First-principles data

[HSEsol] (11-20) hexagonal NaBeAs surface (P6₃/mmc), 3.8 Å slab: theoretical energy band gap = 2.29 eV
[PBE+D3] (100) tetragonal CaCO surface (I4mm), 7.2 Å slab: E_vac − EF = 2.76 eV